DFT results

Calculations on a Ni vacancy in Ni5Al3 in Cmmm (a < b setting) with PBEsol + transition-state theory with r2SCAN vibrations (remark: the same calculation in r2SCAN missed its lab check on diffusion in compounds) yield a base-10 logarithm of the a-axis defect diffusivity in cm²/s at 300 °C of -14.1.

Calculations on Mo(100) slab, initially bare, with N surface coverage of 10.1 atoms per square nanometre (cell area 0.79 nm²) with r2SCAN+rVV10 (remark: a rebuilt layer, which a real surface needn't reach; from a provisional projection; r2SCAN+rVV10's magnetism here may be an artefact) yield an initial mean ICOHP of intact Mo–Mo backbonds, surface Mo later bonded to 1 added N of -2.10 eV and an average back-bond ICOHP to Mo after surface modification (unbroken bonds, surface Mo with 1 added N) of -1.70 eV.

With dielectric-dependent range-separated hybrid r2SCAN, we obtain for substitutional Nb at the W site in a freestanding 2H-WSe2 monolayer under a tensile biaxial strain of 4% (remark: such values missed their lab check) a (0/-) CTL above the VBM of 0.83 eV, a (0/-) CTL below the CBM of 1.13 eV and a (0/-1) charge transition level relative to the vacuum level of -5.02 eV.

Calculations on gas-phase negative ion formation via e⁻ + TiCl(NH2)3 → Ti(NH2)3⁻ + Cl with PBE0-D3(BJ)//ωB97X-D3(BJ) (remark: not checked against measurements; a ground state's spin is unsure) yield a thermodynamic threshold energy at 0 K of 4.68 eV.

Calculations on the aqueous cleavage of the In-O bond of In(OH)F(H2O)-OIn(OH)2(H2O) (a cluster model of In2O3) by acid hydrolysis with H3O⁺ (3 further explicit waters, etchant at 1 mol/L, hydrolysis) with ωB97M-V/C-PCM//B3LYP-D4 (remark: this method missed its lab check; the metal has fewer neighbors than in many solids, so may react far more easily than its film; the metal may hold too few waters; ωB97M-V's barriers on metals are below measured ones; forms with a further bridge, which can be much lower, were left out) yield a Gibbs free energy barrier at 25 °C (largest rise from the reactants or any preceding minimum) of 70.9 kJ/mol and a common logarithm of the transition-state theory (TST) rate per bond per second in 1 molar etchant at 25 °C of 0.4.

Calculations on the reaction [C6H6N]* + Mo(PhEt)2 → [C6H6N]Mo(PhEt)* + PhEt (Mo(PhEt)2 = bis(ethylbenzene)molybdenum) at a full inhibitor layer of aniline (bound by aniline → C6H6N* + ½ H2; 4.5 per nm²) on bare TiN(100) (1.78 nm² cell, gas at 10 Pa) with transition-state theory on rev-vdW-DF2//r2SCAN+rVV10 (remark: not checked against measurements; from a constrained structure, not a true saddle; with estimated vibrations) yield a log10 of the surface reaction rate constant relative to the adsorbed state, k in s⁻¹, T = 250 °C of -47.8.

With r2SCAN-D4//ωB97X-D3(BJ), we obtain for the gas-phase abstraction Co(tmeda)Cl2 + H → Co(tmeda)Cl + HCl (tmeda: tetramethylethylenediamine) (remark: the same calculation in ωB97M-V missed its lab check on activation energies; the saddle lies below the separated products) an activation enthalpy at 298 K relative to the separated reactants on the triplet surface of -79.7 kJ/mol.

With ωB97M-V//r2SCAN+rVV10, we obtain for the reaction GeH4(g) + H* → GeH3* + H2(g) (exchange with a surface group; the molecule's Ge atom gives one of its own H atoms to the leaving group, and takes the surface's) at a surface Si atom on strained Si0.5Ge0.5(001)-(2×1):H, lattice-matched in plane to Si (strain −2.0%) (surface supercell of 2.36 nm²) (remark: not checked against measurements; one random arrangement of the alloy) a reactant adsorption energy (negative if bound) of -0.28 eV, a ΔE_rxn from the separated reactants to the separated products of -0.26 eV, a ΔE_rxn from the separated reactants to the adsorbed products, prior to desorption of -0.32 eV and a product desorption energy of 0.06 eV.

With rev-vdW-DF2, we obtain for the band of the antisymmetric C-H stretch of CH3 bonded to Si (6 modes per cell) at the reacting site after the step Si-H* + SiMe3(NMe2) → Si-SiMe3* + HNMe2 on Si(110), with one H on each top Si atom (1.3 nm² cell) (remark: the product may have lower forms) an intensity-weighted mean harmonic frequency of 3007 1/cm.

Calculations on an O atom (bonded to 3 In and 1 Zn; 3.26 Å from the defect) at interstitial H (charge -1; as a hydroxyl; nearest metals In at 2.4 Å, In at 2.5 Å, Ga at 2.6 Å, Zn at 2.7 Å and Zn at 2.8 Å) in amorphous In-Ga-Zn oxide (In:Ga:Zn = 3:1:2) with DFT (r2SCAN) (remark: such values missed their lab check; a learned potential made the glass; metals trap two of the electrons, and in HSE06 such forms are almost never as stable as charge +1) yield a ¹⁷O quadrupole coupling C_Q (eQV_zz/h) of -1.87 MHz and a quadrupolar asymmetry parameter ηQ of 0.35.

With DD-PBE0 on HSE06 geometries, we obtain for an O interstitial in wurtzite GaN in P63mc (charge -1, spin 1/2, about Cs symmetry, nucleus: Ga with 4 N at 1.95 to 1.99 Å, 4.31 Å from the atom with the most spin, mean of 2 alike) (remark: this charge is never the stable one; the isotropic part lacks core polarization) an isotropic hf interaction constant a of ⁶⁹Ga of -8.68 MHz and an anisotropic part (A∥ − a_iso)/2 of the ⁶⁹Ga hyperfine interaction of 0.89 MHz.

Calculations on SiHF3(ads) → SiHF2(ads) + F(ads) on NiSi(010) (Ni/Si termination, b < a < c) with harmonic transition-state theory on optB88-vdW//rev-vdW-DF2 (remark: the same calculation in rev-vdW-DF2 missed its lab check on barriers; the saddle has no imaginary mode on a rigid slab) yield a log10 of the forward rate coefficient in s⁻¹ at 200 °C of 9.6, a log10 of the forward rate coefficient in s⁻¹ at 300 °C of 10.0, a log10 of the forward rate coefficient in s⁻¹ at 400 °C of 10.4, a base-10 logarithm of the per-site reverse rate constant in s⁻¹ at 300 °C and unit coverages of 5.4 and a log₁₀ of the surface reaction probability per collision from the gas phase at 300 °C of -2.8.

With RPBE ΔSCF on r2SCAN+rVV10 geometries, we obtain for a surface Al atom (bonded to 6 Ru and 3 Al, and to C and Ru of the adsorbate; level with the adsorbate-free surface's top heavy atom) beside intact adsorbed tricarbonyl(2,3-dimethylbutadiene)ruthenium on bare, unpassivated (110) RuAl (adsorption density 1.00 nm⁻²) (remark: its lab check passed, but had no case like this; at best metastable, as a reacted form is lower) a binding energy offset of the aluminum 2p3/2 photoemission peak from the substrate's own peak of 0.44 eV.

With r2SCAN-D4//PBE0-D3(BJ), we obtain for the gas-phase reaction BCl2(NHMe) → BHCl2 + HN=CH2 (remark: not checked against measurements) a Δ‡H at 298 K (one step) of 266.7 kJ/mol.

Calculations on CaZn2Al2 in I4/mmm ((001) top surface, current in that plane and perpendicular to [100], single crystal with fully diffuse surfaces) with r2SCAN + a Boltzmann size-effect model (remark: not checked against measurements; its bulk resistivity comes from a calculation that missed its lab check) yield an electrical resistivity as a 5 nm thin film at 295 K of 14.4 μΩ·cm, an electrical resistivity as a 10 nm thin film at 295 K of 11.2 μΩ·cm and an electrical resistivity as a 20 nm thin film at 295 K of 9.44 μΩ·cm.

Calculations on the gas-phase reaction SiBr2Cl2 → SiBrCl2 + Br with rev-vdW-DF2//PBE0-D3(BJ) yield a ΔH_rxn at 298 K of 356.0 kJ/mol.